DFT results

Cs$_{2}$KIrH$_{6}$ (Fm$\bar{3}$m, No. 225) by LDA -> direction-averaged hole mass m$_{h}$ (harmonic mean) 7.135 m_0, polycrystalline shear modulus in the Voigt-Reuss-Hill approximation 13.95 GPa, aggregate Young's modulus Y (VRH) 36.06 GPa, C$_{11}$ 44.03 GPa, C$_{12}$ 21.40 GPa
RbIrSe$_{2}$ (P$\bar{3}$m1, No. 164) by rSCAN -> direction-averaged hole mass m$_{h}$ (harmonic mean) 0.929 m_0